[DFT (PBEsol)] WMn3Zn4 (P4/mmm): ρ = 9.491 g/cm^3, average distance from each atom to its closest neighbor = 2.558 Å, lattice parameter along the a axis = 6.198 Å, unit-cell edge length c = 2.779 Å, average W-site bond length (14 nearest neighbors) = 2.809 Å
[DFT (PBEsol)] trigonal CdPbTe2 (P3m1, #156): ρ = 6.043 g/cm^3, average distance from each atom to its closest neighbor = 2.881 Å, lattice parameter along the a axis = 4.584 Å, unit-cell edge length c = 8.680 Å, average Pb-site bond length (4 nearest neighbors) = 3.134 Å
[DFT (PBE)] cubic BaSrHf2O6 (Fm-3m, #225): ρ = 7.734 g/cm^3, average distance from each atom to its closest neighbor = 2.260 Å, lattice parameter along the a axis = 8.350 Å, average Hf-site bond length (6 nearest neighbors) = 2.088 Å
[DFT (PBE)] In3GaBi4 (P-43m): ρ = 6.739 g/cm^3, average distance from each atom to its closest neighbor = 2.876 Å, lattice parameter along the a axis = 6.754 Å, average Bi-site bond length (4 nearest neighbors) = 2.925 Å